With r2SCAN+rVV10 with HSE06 band edges, we obtain for PtS(100) (P4_2/mmc) on a CaAgAs(0001) (P-62m) substrate a VBM of PtS relative to CaAgAs of -0.96 eV.

Calculations on the Al2O3–crystalline V3MoC4 interface, with 4.5 interfacial O atoms per nm² with r2SCAN (remark: a learned potential made the glass; this method failed its lab check) yield an effective workfunction Φ_eff of 4.428 eV.